[r²SCAN] manganese rhodium gold silicide (Mn16Rh15AuSi16) [Cm, monoclinic]: calculated density = 7.58 g/cm^3, energy relative to competing phases = 11 meV/atom, cohesive energy = 5.09 eV atom⁻¹, Fermi-level density of states = 0.29 per eV per atom
[LDA against the same mixture relaxed again] InSb2Te4 [R-3m, rhombohedral], compare: mixture: LDA energy relative to the mixture of competing phases = 8 meV/atom
[r²SCAN] cobalt telluride (Co3Te8) [R-3, rhombohedral], (10-11) facet: adsorption energy of intact H2 (r²SCAN) = -0.10 eV
[r²SCAN+rVV10] CoCaOSe [P63mc, hexagonal]: calculated density = 4.51 g/cm^3, energy relative to competing phases = 13 meV/atom, cohesive energy = 4.97 eV atom⁻¹
[a hydrogen-like model (on r²SCAN's band mass)] lead copper oxide (PbCu2O2) [C2/c, monoclinic], bismuth atom occupying a lead lattice site (remark: a hydrogen-like estimate): donor level below the CBM = 0.02 eV, depth ΔE of the deepest defect level from the closer of E_c and E_v = 0.02 eV
[r²SCAN+U] barium yttrium iron oxide (Ba2YFeO5) [P21/c, monoclinic]: enthalpy of formation = -3.0 eV atom⁻¹
[r²SCANh] Sr16Ge15VO48 [Fm-3m]: theoretical E_g = 1.4 eV
[r²SCAN] In2TeSe2 [Cc, monoclinic]: enthalpy of formation = -0.6 eV atom⁻¹
[the study of a defect in HSE06 (with r²SCAN's lattice and size correction)] 6H-SiC [P63mc], Ta on Si's site: HSE06 donor charge transition level below the conduction band minimum = 0.34 eV, deepest defect level from the nearest band edge (HSE06) = 0.34 eV
[r²SCAN+rVV10] lanthanum silicide (La4Si3) [I-43d, cubic]: enthalpy of formation = -0.8 eV atom⁻¹
[r²SCAN+rVV10] bismuth palladium telluride (BiPd2Te2) [P63/mmc, hexagonal]: mean atomic volume = 24 Å3/atom
[HSE06+D3] Cd4OS3 [Pmn21, orthorhombic]: magnetization M = 0.0 μB/atom